DFT results

r2SCAN gives D88 Zr5Si3 a magnetic moment of 0.00 μB/atom. r2SCAN gives monoclinic Hf2O5H2 in P2_1/c a magnetic moment of 0.00 μB/atom. r2SCAN+rVV10 predicts that hexagonal Ta4In2N5 in P-6m2 has a magnetic moment of 0.10 μB/atom. r2SCAN+rVV10 predicts that kesterite SnZnCuAgSe4 has a magnetic moment of 0.00 μB/atom.